Computed values

crystal & space group & system & functional & remark & density of states within about 0.4 eV of the Fermi level [states/eV per atom] \\
\hline
tetragonal V$_2$MoSi & No. 131 & substitutional Hf on the vanadium site, substitution level 1/16 & PBEsol & doubtful: the average over energy may be far from the value at the Fermi level itself, and can even change the other way & 0.830 \\